With DFT (PBEsol), we obtain for Y3ZnN [Cmcm] a DOS within ~0.4 eV of EF of 0.832 states/eV per atom, a polycrystalline shear modulus in the Voigt-Reuss-Hill approximation of 41.86 GPa, a modulus of elasticity (Hill average) of 106.6 GPa, a Poisson's ratio νH in the Hill approximation of 0.273, a polycrystalline P-wave velocity of 4.908 km s⁻¹ and a shear sound speed (polycrystalline) of 2.743 km s⁻¹.
With HSE06 hybrid DFT, we obtain for a neutral missing P atom (V(P)) (6-fold site) in La2Pd4P3 [C2] (periodic cell with 36 atoms) a DOS within ~0.4 eV of EF of 0.240 states/eV per atom.
Calculations on IrRh2NiAl4 [Amm2] with DFT (PBEsol) yield a DOS within ~0.4 eV of EF of 0.420 states/eV per atom.
With HSE12s, we obtain for a substitutional Au impurity at the Ag site (Au(Ag)) in Ti3AgCu4 [Pmm2] (1 of 4 replaced) a DOS within ~0.4 eV of EF of 0.587 states/eV per atom.
With BEEF-vdW, we obtain for Ru2Co3Ni5Ag6 [P1] a DOS within ~0.4 eV of EF of 1.113 states/eV per atom, an electron spin polarization in an energy window around EF of -49.73 % and a largest atomic spin magnetic moment of 1.779 Bohr magnetons.
Calculations on a substitutional Fe impurity at the Au site (Fe(Au)) in TiAu2 [I4/mmm] (1 of 18 replaced) with r2SCAN+rVV10 (remark: doubtful) yield a DOS within ~0.4 eV of EF of 0.491 states/eV per atom, an electron spin polarization in an energy window around EF of 7.56 %, a M_tot per cell of 2.024 Bohr magnetons and a largest atomic spin magnetic moment of 2.594 Bohr magnetons.
With r2SCAN-L, we obtain for NbMo3S3Se5 [Cm] a DOS within ~0.4 eV of EF of 0.343 states/eV per atom.
With AM05, we obtain for Pt substituting for Co in C15 TiCo2 [Fd-3m] (1 in 16) a DOS within ~0.4 eV of EF of 1.437 states/eV per atom.
With r2SCAN meta-GGA, we obtain for a neutral B antisite on the C site (B(C)) (site 2 of 2) in LaYBC2 [I4mm] (periodic cell with 25 atoms) a DOS within ~0.4 eV of EF of 0.271 states/eV per atom.
Calculations on a neutral H interstitial (H(i)) in HfTiAl2 [P4/mmm] (periodic cell with 32 atoms) with vdW-DF-cx yield a DOS within ~0.4 eV of EF of 0.758 states/eV per atom.
With DFT (PBEsol), we obtain for a neutral Ge antisite on the Co site (Ge(Co)) (next to 11 Co and 1 Ge) in Co8Ge [I4/mmm] (periodic cell with 27 atoms) a DOS within ~0.4 eV of EF of 1.135 states/eV per atom, an electron spin polarization in an energy window around EF of -47.76 %, a M_tot per cell of 30.53 Bohr magnetons and a largest atomic spin magnetic moment of 1.495 Bohr magnetons.
With HISS, we obtain for Au5InGe [P4/mmm] a DOS within ~0.4 eV of EF of 0.249 states/eV per atom.
With optB88-vdW, we obtain for YbCo3 [R-3m] (remark: 4f moments left out) a DOS within ~0.4 eV of EF of 1.307 states/eV per atom, an electron spin polarization in an energy window around EF of -61.83 % and a largest atomic spin magnetic moment of 1.546 Bohr magnetons.
With r2SCAN meta-GGA, we obtain for a substitutional N impurity at the C site (N(C)) (site 7 of 8) in TaSi7C8 [R3m] (x_N = 3.12%) a DOS within ~0.4 eV of EF of 0.107 states/eV per atom.
Calculations on a substitutional Re impurity at the W site (Re(W)) in Ti3WAl2 [P4/mmm] (1 of 4 replaced) with DFT-LDA yield a DOS within ~0.4 eV of EF of 0.751 states/eV per atom.
Calculations on a substitutional Ti impurity at the Zr site (Ti(Zr)) in HfZrIr4Zn2 [P4/mmm] (1 of 4 replaced) with DFT (PBEsol) (remark: doubtful) yield a DOS within ~0.4 eV of EF of 0.197 states/eV per atom.
Calculations on a substitutional Nb impurity at the Zr site (Nb(Zr)) in ZrPdAs [P31m] (1 of 9 replaced) with r2SCAN-L yield a DOS within ~0.4 eV of EF of 0.613 states/eV per atom.
With SOGGA, we obtain for a substitutional Sn impurity at the Ga site (Sn(Ga)) in LaYGa2 [P4/mmm] (1 of 16 replaced) a DOS within ~0.4 eV of EF of 0.519 states/eV per atom.
With HSE12s, we obtain for a substitutional Ga impurity at the Si site (Ga(Si)) in HfRu2Si2 [I4/mmm] (1 of 10 replaced) a DOS within ~0.4 eV of EF of 0.271 states/eV per atom.
Calculations on a substitutional Ni impurity at the Cu site (Ni(Cu)) (next to 3 Ag and 9 Cu) in Co2AgCu3 [P3m1] (x_Ni = 8.33%) with HSE06 hybrid DFT (remark: doubtful: the cells may be in different spin or electronic states, so their differences needn't come from the stated change) yield a DOS within ~0.4 eV of EF of 0.281 states/eV per atom, an electron spin polarization in an energy window around EF of -19.65 %, a M_tot per cell of 15.67 Bohr magnetons and a largest atomic spin magnetic moment of 2.146 Bohr magnetons.
With BEEF-vdW, we obtain for Gd substituting for Y in tetragonal YC2 [I4/mmm] (1 in 8) a DOS within ~0.4 eV of EF of 0.312 states/eV per atom, an electron spin polarization in an energy window around EF of -13.32 %, a M_tot per cell of 6.798 Bohr magnetons and a largest atomic spin magnetic moment of 6.710 Bohr magnetons.
With r2SCAN meta-GGA, we obtain for a substitutional N impurity at the O site (N(O)) in SrAgO2 [P4/mmm] (1 of 16 replaced) a DOS within ~0.4 eV of EF of 0.296 states/eV per atom.
With DFT (PBEsol), we obtain for a neutral Au antisite on the Zn site (Au(Zn)) (8-fold site) in La2Au3Zn6 [P31m] (periodic cell with 33 atoms) a DOS within ~0.4 eV of EF of 0.560 states/eV per atom.
With HISS, we obtain for a neutral H interstitial (H(i)) in Mg8AuAl2 [Immm] (periodic cell with 44 atoms) a DOS within ~0.4 eV of EF of 0.275 states/eV per atom.
Calculations on In4Au3SnBi [P3m1] with HISS yield a DOS within ~0.4 eV of EF of 0.293 states/eV per atom.
Calculations on Ba5Sr5Mg2 [C2/m] with r2SCAN meta-GGA yield a DOS within ~0.4 eV of EF of 1.335 states/eV per atom.
With mBEEF, we obtain for Br substituting for S (site 2 of 8) in MoVSn2S8 [P3m1] (1 in 32) a DOS within ~0.4 eV of EF of 0.184 states/eV per atom, a M_tot per cell of 4.455 Bohr magnetons and a largest atomic spin magnetic moment of 1.485 Bohr magnetons.
Calculations on a neutral missing Pd atom (V(Pd)) (12-fold site) in HfPd5Zn [P4/mmm] (periodic cell with 28 atoms) with DFT (PBEsol) yield a DOS within ~0.4 eV of EF of 0.495 states/eV per atom.
With DFT (PBEsol), we obtain for a neutral Al vacancy (site 1 of 2) in V12Al3Sn [Pmmm] (32-atom cell) a DOS within ~0.4 eV of EF of 1.331 states/eV per atom.
With rev-vdW-DF2, we obtain for Ti3PtSe6 [R-3] (remark: doubtful: the average over energy may be far from the value at the Fermi level itself, and can even change the other way) a DOS within ~0.4 eV of EF of 0.556 states/eV per atom.
With HSEsol, we obtain for a neutral missing Ti atom (V(Ti)) (site 1 of 2) in Ti3NTe [Cmcm] (periodic cell with 30 atoms) a DOS within ~0.4 eV of EF of 0.514 states/eV per atom.
Calculations on a neutral Te interstitial (Te(i)) in AuAsTe4 [C2/m] (periodic cell with 36 atoms) with r2SCAN meta-GGA yield a DOS within ~0.4 eV of EF of 0.477 states/eV per atom.